HSE06-D3(BJ)//r2SCAN+rVV10 gives the etch step (*Si)2(*SiH)GeF + HF(g) + H2O(g) → (*Si)(*SiH)GeF2 + *SiH + H2O(g) (HF breaking the Ge-Si back bond, with H2O as the proton's relay) on Si₀.₅Ge₀.₅(100)-(2×1), with one H on each dimer atom (Ge site, starting bonds (Å): F 1.76, Si 2.40, Si 2.41, Si 2.45, cell 1.22 nm²) (remark: r2SCAN+rVV10 missed its lab check on barriers; one random arrangement of the alloy; other bonds change too) an activation barrier relative to the adsorbed state of 1.97 eV, a transition state energy with respect to the separated reactants of 1.03 eV and an Ea,rev (from the adsorbed products) of 1.27 eV.
rev-vdW-DF2//r2SCAN+rVV10 predicts that the reaction RuO4 → RuO3* + O* on O-precovered Ru(0001) (θ = 0.25 ML, hcp hollows, 2×2 structure) (in-plane cell area 1.01 nm²) (remark: r2SCAN+rVV10 missed its lab check on barriers; a lower, reacted state exists; its electronic state is in doubt) has an activation energy from the adsorbed state of 0.30 eV.
r2SCAN+rVV10 predicts that the reaction PhPO3H2 → C6H6O3P* + H* (by O-H scission; PhPO3H2 = phenylphosphonic acid) on W(110) (clean surface) (in-plane cell area 1.13 nm²) (remark: this method missed its lab check on barriers) has an activation energy from the adsorbed state of 0.09 eV and an ETS relative to the separated reactants of -4.36 eV.
r2SCAN+rVV10 predicts that the reaction Hf(MeCp)2Me(OMe) → Hf(MeCp)2(OMe)* + Me* (Hf(MeCp)2Me(OMe) = methoxo(methyl)bis(methylcyclopentadienyl)hafnium) on amorphous Al₂O₃ with 7.2 OH/nm² (in-plane cell area 2.22 nm²) (remark: this method missed its lab check on barriers; includes a rearrangement of the surface; one patch of a glass that a learned potential made; the slab has a lower form) has an activation energy from the adsorbed state of 1.11 eV.
ωB97M-V//r2SCAN+rVV10 gives the reaction O-H* + WF6 → O-WF5* + HF (first ligand exchange) on amorphous InGaZnO4 with 6.9 OH per nm² (1.16 nm² cell) (remark: r2SCAN+rVV10 missed its lab check on barriers; a lower path may exist; one patch of a glass that a learned potential made; other bonds change too) an activation barrier relative to the adsorbed state of 0.45 eV, an ETS relative to separated reactants of -1.34 eV, an activation energy of the reverse reaction starting from the adsorbed products of 0.35 eV and an effective energy barrier including the desorption step (largest climb from any state to any later state) of 0.88 eV.
HSE06-D3(BJ)//r2SCAN+rVV10 gives the reaction Ru(tmm)(CO)3 → RuC7H6O3(CH3)* (in which the surface's Si-C bond parts, with what it took from the surface in brackets; Ru(tmm)(CO)3 = tricarbonyl(trimethylenemethane)ruthenium) on noncrystalline SiO₂ with a surface Si-CH₃ concentration of 4.1 per nm² (in-plane cell area 1.45 nm²) (remark: r2SCAN+rVV10 missed its lab check on barriers; may include the release of crowding strain; one patch of a glass that a learned potential made; the saddle may be that of another motion; the slab may have a lower form) an activation energy from the adsorbed state of 3.63 eV and an ETS relative to the separated reactants of 3.00 eV.
r2SCAN+rVV10 gives the etch step (*Si)2(*SiF)SiF + HF(g) → (*Si)(*SiF)SiF2 + *SiH (HF breaking the Si-Si back bond) on (2×1) Si(100) with F on every dimer atom, one each (1.18 nm² slab cell) (remark: this method missed its lab check on barriers) an activation barrier relative to the adsorbed state of 1.54 eV, a transition state energy with respect to the separated reactants of 1.12 eV and a reverse barrier of 1.94 eV.
HSE06-D3(BJ)//r2SCAN+rVV10 predicts that the reaction Ta(NtBu)(NMe2)3 → TaC10H27N4* (in which the surface's N-Si bond parts; Ta(NtBu)(NMe2)3 = (tert-butylimido)tris(dimethylamido)tantalum) on a-Si₃N₄ surface bearing 4.3 NH₂ groups and 4.3 NH groups per nm² (in-plane cell area 1.16 nm²) (remark: r2SCAN+rVV10 missed its lab check on barriers; crowded by its periodic images; its edge-sharing tetrahedra may be unusually reactive; one patch of a glass that a learned potential made; the slab has a lower form) has an activation energy from the adsorbed state of 1.23 eV.
r2SCAN+rVV10 predicts that the reaction EtOH → OEt* + H* (by O-H scission; EtOH = ethanol) on Mo(110) (clean surface) (in-plane cell area 1.12 nm²) (remark: this method missed its lab check on barriers) has an activation energy from the adsorbed state of 0.26 eV and an ETS relative to the separated reactants of -0.83 eV.
RPBE//r2SCAN+rVV10 gives the reaction BuSH → SH* + C4H9* (BuSH = butanethiol) on Cu(100) (clean surface) (in-plane cell area 1.01 nm²) (remark: r2SCAN+rVV10 missed its lab check on barriers) an activation energy from the adsorbed state of 1.05 eV and an ETS relative to the separated reactants of 1.16 eV.
rev-vdW-DF2//r2SCAN+rVV10 gives the reaction C4H10O3P* + H2 → BuPO3H2 + H* at a full inhibitor layer of butylphosphonic acid (bound by BuPO3H2 + OH* → PC4H10O3* + H2O; 3.3 per nm²) on amorphous HfO2 with 6.7 OH per nm² (1.19 nm² cell) (remark: r2SCAN+rVV10 missed its lab check on layers' densities and losses; one patch of a glass that a learned potential made) an activation energy from the adsorbed state of 1.91 eV, an ETS relative to the separated reactants of 1.88 eV and a reaction energy to the fully separated products, referenced to the separated reactants of 3.45 eV.
r2SCAN+rVV10 gives the reaction Ru(EtCp)2 → Ru(EtCp)* + EtCp* (Ru(EtCp)2 = bis(ethylcyclopentadienyl)ruthenium) on wz-CoO(0001) with 5.7 bridging OH nm⁻², as a model of the native oxide on cobalt (in-plane cell area 1.40 nm²) (remark: this method missed its lab check on barriers; a lower path may exist; the saddle covers only part of the step) an activation energy from the adsorbed state of 2.38 eV and an ETS relative to the separated reactants of 1.33 eV.
rev-vdW-DF2//r2SCAN+rVV10 predicts that the reaction SiH3Me → SiH2Me* + H* (SiH3Me = methylsilane) on p(2×2) asymmetric-dimer structure of clean Ge(100) (in-plane cell area 1.28 nm²) (remark: r2SCAN+rVV10 missed its lab check on barriers; a lower path may exist) has an activation energy from the adsorbed state of 0.71 eV and an ETS relative to the separated reactants of 0.30 eV.
r2SCAN+rVV10 gives the reaction NH3(g) → NH2* + H* (dissociative adsorption) at two neighbouring atoms of a step's edge (bare C and bare C) on 4H-SiC(0001) with bilayer-height steps and H termination away from the reaction site (in-plane supercell area 2.62 nm²) (remark: this method missed its lab check on barriers; a spin crossing wasn't calculated) an activation barrier relative to the adsorbed state of 0.23 eV, an ETS relative to separated reactants of -0.89 eV and a reverse barrier of 1.80 eV.
RPBE//r2SCAN+rVV10 predicts that the etch step *Ga + *OH + HF(g) → *Ga-F + H2O(g) (HF turning OH into H2O) on GaAs(110), with one OH on each top Ga and one H on each top As (1.35 nm² slab cell) (remark: not checked against measurements; the surface is metastable, as it has a lower form) has an activation barrier relative to the adsorbed state of 0.55 eV, a transition state energy with respect to the separated reactants of 0.05 eV, an Ea,rev (from the adsorbed products) of 0.36 eV and an overall activation barrier including product desorption (maximum energy increase from any state to a subsequent one) of 0.55 eV.
r2SCAN+rVV10 gives the reaction MoCl5 → MoCl4* + Cl* at a full inhibitor layer of acetic acid (bound by AcOH → C2H3O2* + ½ H2; 6.8 per nm²) on Co(0001) (clean surface) (in-plane cell area 1.47 nm²) (remark: not checked against measurements; from a constrained structure, not a true saddle; the adsorbed precursor is ionized, so this holds only at about one per cell; the inhibitors move aside, over an unknown barrier) an activation energy from the adsorbed state of 1.38 eV.
optB88-vdW//r2SCAN+rVV10 predicts that the reaction HfCpCl3 → HfCl3* + C5H5* (HfCpCl3 = trichloro(cyclopentadienyl)hafnium) on bare Pt(111) (1.07 nm² cell) (remark: r2SCAN+rVV10 missed its lab check on barriers; a lower path may exist; its electronic state is in doubt; the saddle covers only part of the step) has an activation energy from the adsorbed state of 0.69 eV and an ETS relative to the separated reactants of -0.83 eV.
rev-vdW-DF2//r2SCAN+rVV10 gives the reaction N (adatom) + Sb (top layer) → N (top layer) + Sb (adatom) (an adatom's exchange into the top layer) on adsorbate-free Sb-terminated Si(001) surface with 2×1 periodicity (in-plane supercell area 2.36 nm²) (remark: not checked against measurements) an Ea from an intermediate of 0.52 eV and a reverse barrier of 2.38 eV.
optB88-vdW//r2SCAN+rVV10 predicts that the reaction [C4H7O]* + Mo(PhEt)2 → [C4H7O]Mo(PhEt)* + PhEt (Mo(PhEt)2 = bis(ethylbenzene)molybdenum) at a full inhibitor layer of butanal (bound by butanal → C4H7O* + ½ H2; 5.6 per nm²) on bare TiN(100) surface (in-plane cell area 1.78 nm²) (remark: not checked against measurements; a higher saddle may lie on the way; from a constrained structure, not a true saddle; its electronic state is in doubt) has an activation energy from the adsorbed state of 4.77 eV.
r2SCAN+rVV10 gives the reaction Ti-O + NH3 → Ti-NH2 + H-O of one molecule with one Ti-O bond in amorphous TiO2 (at one 1.92 Å bond picked for a low transition state, with the attacked Ti bonded to 5 O, and the leaving O to 3 Ti at angles of 105° and 114° to the bond) (remark: barely checked against measurements; a learned potential made the glass; other bonds change too; probably about 0.2 eV too low, to judge by coupled cluster on molecules; the search is unsure in glasses with a metal; includes the molecule's move from another atom, where it may react more easily; the attacked bond doesn't fully break) an Ea (from the molecule's lowest state next to the bond) of 1.17 eV.
r2SCAN+rVV10 predicts that the reaction InMe3 → InMe2* + Me* (dissociative adsorption) on clean (111) surface of Rh (in-plane supercell area 0.99 nm²) (remark: this method missed its lab check on barriers; no saddle was found; r2SCAN+rVV10's magnetism here may be an artefact) has an Ea (relative to the path's starting point) of 0.00 eV.
r2SCAN on r2SCAN+rVV10 geometries predicts that the reaction Zr-O + H2O → Zr-OH + H-O of one molecule with one Zr-O bond in ZrO₂ glass (one typical bond, r = 2.02 Å, θ(Zr–O–Zr) = 107°/145° to it, nearest neighbors of attacked Zr: 7 O, of leaving O: 3 Zr) (remark: barely checked against measurements; a learned potential made the glass; other bonds change too; probably about 0.2 eV too low, to judge by coupled cluster on molecules; the search is unsure in glasses with a metal; includes the molecule's move from another atom, where it may react more easily; the attacked bond doesn't fully break) has an Ea (from the molecule's lowest state next to the bond) of 0.81 eV.
r2SCAN+rVV10 predicts that the ligand transfer F* + SiHCl(CH3)2 → Cl* + SiHF(CH3)2, which hands Cl to a top Zn atom (originally bonded to 5 F) on ZnF₂ (110) surface (1.65 nm² slab cell) (remark: this method missed its lab check on barriers) has an activation barrier relative to the adsorbed state of 0.90 eV, a transition state energy with respect to the separated reactants of -0.26 eV and an Ea,rev (from the adsorbed products) of 0.89 eV.
HSE06-D3(BJ)//r2SCAN+rVV10 gives the ligand transfer F* + HBr → Br* + HF, which hands Br to a top Ga atom (originally bonded to 3 F and 2 O) on fluorinated β-Ga₂O₃ (010) surface with an F coverage of 11.6 nm⁻² (1.37 nm² slab cell) (remark: r2SCAN+rVV10 missed its lab check on barriers; the barrier may be largely the molecule's release from another site; the surface is metastable, as it has a lower form) an activation barrier relative to the adsorbed state of 0.05 eV, a transition state energy with respect to the separated reactants of -0.62 eV, an Ea,rev (from the adsorbed products) of 1.06 eV and an overall activation barrier including product desorption (maximum energy increase from any state to a subsequent one) of 0.89 eV.
HSE06-D3(BJ)//r2SCAN+rVV10 predicts that the reaction In (adatom) + Al (top layer) → In (top layer) + Al (adatom) (an adatom's exchange into the top layer) on clean (110) face of AlAs (in-plane supercell area 1.36 nm²) (remark: not checked against measurements) has an activation energy of 1.71 eV and a reverse barrier of 0.61 eV.
r2SCAN+rVV10 gives the reaction H* + H* → H2(g) (recombinative desorption) at an adatom and the nearest rest atom (N-H and In-H) on H-covered InN(0001)-2×2 with N adatoms (1.30 nm² cell) (remark: this method missed its lab check on barriers) an activation energy of 2.79 eV and an activation energy of the reverse reaction starting from the adsorbed products of 0.25 eV.
HSE06-D3(BJ)//r2SCAN+rVV10 predicts that the reaction Ga(CH3)3(g) + H* → Ga(CH3)2* + CH4(g) (exchange with a surface group; the molecule's C atom bonds to the surface group's H atom, and the rest of the molecule stays on the surface) at a surface P atom on H-terminated GaP(001)-(2×2) (one H per dimer, 1.18 nm² cell) (remark: not checked against measurements) has an activation barrier relative to the adsorbed state of 1.20 eV, an ETS relative to separated reactants of 0.15 eV, an activation energy of the reverse reaction starting from the adsorbed products of 1.26 eV and an effective energy barrier including the desorption step (largest climb from any state to any later state) of 1.20 eV.
HSE06-D3(BJ)//r2SCAN+rVV10 predicts that the reaction Cl* + H* → HCl(g) (recombinative desorption) at the two atoms of one dimer (Si-Cl and Si-H) on otherwise bare Si₀.₂₅Ge₀.₇₅(001)-2×1 surface, biaxially strained by −3.0% to match the in-plane lattice of Si (in-plane supercell area 2.36 nm²) (remark: r2SCAN+rVV10 missed its lab check on barriers; one random arrangement of the alloy; the saddle may be that of another motion) has an activation energy of 2.42 eV, a reverse barrier from an intermediate of 1.28 eV and an effective energy barrier including the desorption step (largest climb from any state to any later state) of 2.78 eV.
HSE06-D3(BJ)//r2SCAN+rVV10 predicts that the reaction Si2H6(g) → Si2H5* + H* (dissociative adsorption) at the two atoms of one dimer (bare Si and bare Si) on clean Si(001)-(2×1) with one Sn atom in the nearest equivalent top-layer site not bonded to the reaction site (in-plane supercell area 2.36 nm²) (remark: r2SCAN+rVV10 missed its lab check on barriers) has an activation barrier relative to the adsorbed state of 0.26 eV, an ETS relative to separated reactants of -0.57 eV, a reverse barrier of 2.07 eV and an overall energy barrier (largest rise from any state to a later one) of 0.26 eV.
r2SCAN+rVV10 predicts that the reaction Be (adatom) + Ga (top layer) → Be (top layer) + Ga (adatom) (an adatom's exchange into the top layer) on clean (110) face of GaAs (in-plane supercell area 1.35 nm²) (remark: not checked against measurements) has an activation energy of 0.32 eV and a reverse barrier of 1.03 eV.
r2SCAN+rVV10 gives the reaction La-O + H2O → La-OH + H-O of one molecule with one La-O bond in La₂Si₂O₇ glass (single 2.16 Å bond picked for low TS energy, attacked La 6-fold coordinated by O, leaving O 3-fold coordinated by La with its other bonds at 127° and 138° to this one) (remark: barely checked against measurements; a learned potential made the glass; other bonds change too; probably about 0.2 eV too low, to judge by coupled cluster on molecules; the search is unsure in glasses with a metal; the attacked bond doesn't fully break; a higher saddle may lie on the way) an Ea (from the molecule's lowest state next to the bond) of 0.62 eV.